First-principles data

r²SCAN gives the (110) surface of MnSc2Se4 (Fd-3m) (ending in half a plane of Se over half a plane of Sc, half a plane of Se and MnScSe2, from the bulk band edges) an ionization potential (IP) of 5.93 eV.

r2SCAN with HSE06 band edges predicts that the Rh$_{Cu}$ defect in 3R-CuO$_2$Rh (remark: further charges may be stable) has a (1+/0) level relative to the valence band maximum of 0.75 eV, a (1+/0) level's depth below the conduction band minimum of 1.50 eV, a (0/1-) level relative to the valence band maximum of 1.51 eV and a (0/1-) level's depth below the conduction band minimum of 0.74 eV.

HSE predicts that the Va$_{Si}$–Va$_{Si}$ pair in silicon (remark: another spin is within 0.1 eV) has a net spin moment at charge -1 of 1 μB.

r²SCAN gives a (101)-oriented surface of NpP$_4$S$_{12}$ (I4$_1$/a) (outermost layer 2 S, subsurface S and P) an isotropic surface stress f (tensile positive) of 0.2 N/m.